DFT results

PBE0-D3(BJ)//ωB97X-D3(BJ) gives F atom loss from gaseous SiHFCl2 to form SiHCl2 (remark: not checked against measurements) a BDE(0 K) of 6.37 eV.